DFT results

Q: What does PBEsol give for the CoIn2(100) surface (space group Fddd, No. 70) (slab thickness = 7.7 Å)?
A: The E_surf is 1.05 J/m².

Task: estimate the MACE-MPA-0 (machine-learned potential) result for the (010) surface of YWB4 (space group Pbam) (5.8 Å film).
Answer: E_surf 2.28 J/m²

Q: What does LDA give for the Cs2GeCl5Br(100) surface (space group I4mm, No. 107) (slab thickness = 3.7 Å) (remark: doubtful: it includes the strain energy of another functional's geometry)?
A: The E_surf is 0.19 J/m².

Q: What does HISS give for the Ba2Mg6Sn3(10-10) surface (space group P-62m, No. 189) (slab thickness = 22.7 Å) (remark: doubtful: it includes the strain energy of another functional's geometry)?
A: The E_surf is 0.57 J/m².

Q: What does AM05 give for the YSc5S6(010) surface (space group C2/m, No. 12) (slab thickness = 16.5 Å) (remark: doubtful: it includes the strain energy of another functional's geometry)?
A: The E_surf is 1.11 J/m².

Task: estimate the r²SCAN result for the (010) surface of RbGeF2Cl (space group P21/m) (18.0 Å film).
Answer: E_surf 0.16 J/m²

Task: estimate the MACE-MPA-0 (machine-learned potential) result for the Sc2IrPt(110) surface (space group P4/mmm, No. 123) (slab thickness = 4.5 Å).
Answer: E_surf 1.31 J/m²

Q: What does PBEsol give for the Zr3Au2In(101) surface (space group P4/mmm, No. 123) (slab thickness = 12.0 Å)?
A: The E_surf is 1.79 J/m².

Task: estimate the r²SCAN result for the MgRh4Ge6(001) surface (space group I-42m, No. 121) (slab thickness = 4.5 Å).
Answer: E_surf 1.36 J/m²

Q: What does PBEsol give for the ordered PbS0.2Se0.4Te0.4(100) surface (space group Immm, No. 71) (slab thickness = 8.8 Å)?
A: The E_surf is 0.29 J/m².

Q: What does r2SCAN+SOC give for the B1 yttrium monosulfide(001) surface (slab thickness = 8.2 Å) (remark: doubtful: it includes the strain energy of another functional's geometry)?
A: The E_surf is 0.65 J/m².

Q: What does PBEsol give for the (110) surface of PuAs (space group Fm-3m) (12.2 Å film)?
A: The E_surf is 1.47 J/m².

Q: What does PET-MAD-S 1.6 (machine-learned potential) give for the GeSiCSn(100) surface (space group Pmm2, No. 25) (slab thickness = 16.2 Å)?
A: The E_surf is 0.86 J/m².

Task: estimate the r²SCAN result for the Rh3NiAl6(11-20) surface (space group P3m1, No. 156) (slab thickness = 8.2 Å).
Answer: E_surf 1.72 J/m²

Q: What does r²SCAN give for the (11-20) surface of ZrInSeS (space group R3m) (3.6 Å film)?
A: The E_surf is 0.49 J/m².

Q: What does LDA give for a (001)-oriented surface of Tl2CO3 (thallous carbonate) (space group C2/m, No. 12) (slab thickness = 6.4 Å) (remark: doubtful: it includes the strain energy of another functional's geometry)?
A: The E_surf is 0.19 J/m².

Q: What does r²SCAN give for the (101) surface of Zr3NbPd2 (space group P4/mmm) (12.7 Å film)?
A: The E_surf is 2.05 J/m².

Q: What does PBEsol give for the (100) surface of Mn2Fe5Al (space group I4/mmm) (5.8 Å film) (remark: doubtful)?
A: The E_surf is 2.87 J/m².

Task: estimate the sX-LDA result for the IrRhAl2(110) surface (space group Fm-3m, No. 225) (slab thickness = 4.2 Å) (remark: doubtful: it includes the strain energy of another functional's geometry).
Answer: E_surf 2.35 J/m²

Q: What does HSE06 give for the (100) surface of Ca2CdBi2 (space group Cmc21) (9.5 Å film)?
A: The E_surf is 0.69 J/m².

Task: estimate the r²SCAN result for a (100)-oriented surface of UBC (uranium borocarbide) (space group Cmcm, No. 63) (slab thickness = 3.6 Å).
Answer: E_surf 2.55 J/m²

Task: estimate the PET-MAD-S 1.6 (machine-learned potential) result for the Sc4Cu2ZnAl(11-20) surface (space group R-3m, No. 166) (slab thickness = 7.0 Å).
Answer: E_surf 1.45 J/m²

Task: estimate the PBEsol result for the (100) surface of Y2Mo2Ge2C (space group C2/m) (13.7 Å film).
Answer: E_surf 2.46 J/m²

Q: What does MACE-MPA-0 (machine-learned potential) give for the MgLaYAl(110) surface (space group F-43m, No. 216) (slab thickness = 5.3 Å)?
A: The E_surf is 0.81 J/m².

Task: estimate the SG4 result for the La4AuAg2Ga(10-10) surface (space group R-3m, No. 166) (slab thickness = 6.1 Å) (remark: doubtful: it includes the strain energy of another functional's geometry).
Answer: E_surf 0.96 J/m²

Task: estimate the PBEsol result for the SrAl(10-10) surface (space group P63/mmc, No. 194) (slab thickness = 11.6 Å).
Answer: E_surf 0.83 J/m²

Q: What does rev-vdW-DF2 give for the TaNb2Al(110) surface (space group P4/mmm, No. 123) (slab thickness = 11.9 Å) (remark: doubtful: it includes the strain energy of another functional's geometry)?
A: The E_surf is 2.35 J/m².

Q: What does PBEsol give for the tetragonal iron disilicide(001) surface (slab thickness = 15.3 Å)?
A: The E_surf is 2.29 J/m².

Task: estimate the PET-OMat-S (machine-learned potential) result for the (010) surface of SrCaGa2 (space group Amm2) (8.5 Å film).
Answer: E_surf 0.55 J/m²

Task: estimate the PET-MAD-S 1.6 (machine-learned potential) result for the ZrTiGe(10-10) surface (space group P-62m, No. 189) (slab thickness = 6.1 Å).
Answer: E_surf 2.16 J/m²

Q: What does PBEsol give for the LiAg3Cl4(100) surface (space group I-42m, No. 121) (slab thickness = 11.6 Å)?
A: The E_surf is 0.23 J/m².

Q: What does PET-OMat-S (machine-learned potential) give for the TaMo6(11-20) surface (space group R-3, No. 148) (slab thickness = 17.6 Å)?
A: The E_surf is 2.98 J/m².